compound; symmetry; theory; volume [Å³/atom]
LiCaMgSiN₃; C2/m; PET-MAD-S 1.6 (machine-learned potential); 11.6
Ca₂AlBiO₆; P2₁/c; MACE-MPA-0+D3(BJ) (machine-learned potential); 12.0
Y₄P₂TeSe; C2/m; r2SCAN; 24.8
HfZr₂S₅Te; P1; PET-OMat-S+D3(BJ) (machine-learned potential); 23.3
TaNbW4; P-3m1; r²SCAN+D3(BJ); 16.3
Ni₈Sn₂Sb; Immm; PET-OMat-S (machine-learned potential); 13.8
Rb₄TeSSe₄; Cm; PBEsol; 33.0
Hf₅Mn₄Fe; P4/mmm; r2SCAN; 17.4
WRu₅; P6̄2m; MACE-MPA-0 (machine-learned potential); 14.4
Ba3Mg3Cu2Au; P-6; r2SCAN; 28.9
Zr₂TiN; Immm; PBEsol; 16.5
Cs2NaLaBr2Cl4; I4/mmm; PBEsol; 34.2